HSE gives NaCo2F6 (space group C2/m) a theoretical band gap of 0.43 eV.
r2SCAN+rVV10 predicts that orthorhombic LuSeI (space group Pmmn) has an electron mass within layers of 0.52 m_e, an electron density of states mass of 0.85 m_e, an effective density of conduction states at 300 K of 2e+19 per cm³, a distance to the next conduction band of 0.00 eV, a hole mass of 0.62 m_e and a hole mass within layers of 0.48 m_e.